Task: estimate the SevenNet-0 (machine-learned potential) result for CoAg7 (I4/mmm).
Answer: volume 17.3 Å³ per atom

Task: estimate the HSE06+D3(BJ) result for CuGaTe2 (Pm) (-1.6% biaxial strain in the (001) plane) (remark: doubtful).
Answer: theoretical bandgap energy 0.36 eV
As measured, unstrained CuGaTe2 (phase not stated) has a band gap of 1.23 eV (298 K, direct).

Q: What does DFT-PBEsol give for LiScSeTe (R3m) (remark: without LO-TO splitting)?
A: The highest Γ-point phonon frequency is 349 cm-1.

Task: estimate the PET-OMat-S (machine-learned potential) result for BaSrIrZn6 intermetallic (P3m1, no. 156) (remark: doubtful: it relaxed to a cell whose proportions differ from the given one's by over 8%).
Answer: Voigt–Reuss–Hill shear modulus 8.73 GPa, Young's modulus (Voigt–Reuss–Hill average) 24.24 GPa, single-crystal elastic constant C11 49.54 GPa, single-crystal elastic constant C12 19.92 GPa, single-crystal elastic constant C13 34.81 GPa and single-crystal elastic constant C33 62.36 GPa

Q: What does B3LYP give for H<sub>3</sub>Se<sub>2</sub> (#1) (under 2 GPa pressure)?
A: The theoretical minimum direct band gap is 4.044 eV.

Q: What does DFT-HSE06 give for Al<sub>3</sub>Ga<sub>3</sub>Sb<sub>4</sub>As<sub>2</sub> (#156)?
A: The theoretical bandgap energy is 0.43 eV.

Task: estimate the PET-OMat-S (machine-learned potential) result for Mo<sub>3</sub>Re<sub>5</sub> (#123).
Answer: single-crystal elastic constant C44 112.0 GPa, VRH Poisson's ratio 0.357, longitudinal wave velocity of the polycrystalline aggregate 5.104 km s⁻¹, v<sub>t</sub> (polycrystal) 2.404 km s⁻¹ and Debye temperature from elastic constants 323.9 K

Task: estimate the DFT-HSE06 result for ω-Ti (remark: doubtful: the average over energy may be far from the value at the Fermi level itself, and can even change the other way).
Answer: density of electronic states g(E) within roughly 0.2 eV on either side of the Fermi level 0.469 states/eV per atom

Q: What does rev-vdW-DF2 give for PNO<sub>2</sub>F<sub>6</sub> (#12) (under 1 GPa pressure)?
A: The theoretical bandgap energy is 3.35 eV.

Q: What does DFT-r2SCAN give for HfTiCu (#65)?
A: The Debye temperature from elastic constants is 321.2 K.

Task: estimate the DFT-PBEsol result for YRuO3 (Pnma).
Answer: net spin moment 0.18 Bohr magnetons per atom

Task: estimate the DFT-r2SCAN result for Ca<sub>2</sub>Cu<sub>3</sub>Ga (#166).
Answer: mass per unit volume 5.314 g/cm³, average nearest-neighbor distance 2.800 Å, cell parameter a 5.343 Å, unit-cell edge length c 12.91 Å and mean distance between the copper site and the 12 closest atoms 2.889 Å